Calculated properties

When N on C's site at the Si core of the 30° Shockley partial in SiC in F-43m (Burgers vector 1/6⟨112⟩, line along ⟨110⟩, glide plane (111), core structure: glide set, with its core atoms paired along the line, one defect per 12.3 Å of line) is calculated with dielectric-dependent r²SCAN hybrid on r²SCAN geometries (remark: the same calculation in r2SCAN missed its lab check in Si), the binding energy to the dislocation in charge state +1 (positive = attractive) is 0.29 eV. When N substituting for As at the Ga core of the full 60° dislocation in gallium arsenide GaAs in F4̄3m, cubic (Burgers vector 1/2⟨110⟩, line along ⟨110⟩, glide plane (111), core structure: glide set, with a 5/7 ring and a single period, one defect per 16.0 Å of line) is calculated with DFT-r2SCAN (remark: this method missed its lab check in Si), the dislocation binding energy for a Fermi level 0.16 eV above the valence band maximum, positive if attractive is 0.99 eV and the dislocation binding energy for a Fermi level 0.72 eV above the valence band maximum, positive if attractive is 1.00 eV. We ran DFT-r2SCAN on Ge on Sb's site at the Sb core of the 90° Shockley partial in GaSb in F-43m (Burgers vector 1/6⟨112⟩, line along ⟨110⟩, glide plane (111), core structure: glide set, with the double-period reconstruction, one defect per 17.3 Å of line) (remark: this method missed its lab check in Si; includes the potential of a charged line, which depends on the cell) and found that its dislocation binding energy for a Fermi level 0.07 eV above the valence band maximum, positive if attractive is 0.41 eV and its dislocation binding energy for a Fermi level 0.35 eV above the valence band maximum, positive if attractive is 0.41 eV. We ran DFT-r2SCAN on Mo_Si at the 90° Shockley partial in Si in Fd3̄m, cubic (Burgers vector 1/6⟨112⟩, line along ⟨110⟩, glide plane (111), core structure: glide set, with the double-period reconstruction, one defect per 15.4 Å of line) (remark: this method missed its lab check) and found that its dislocation binding energy for a Fermi level 0.07 eV above the valence band maximum, positive if attractive is 0.69 eV and its dislocation binding energy for a Fermi level 0.59 eV above the valence band maximum, positive if attractive is 0.97 eV.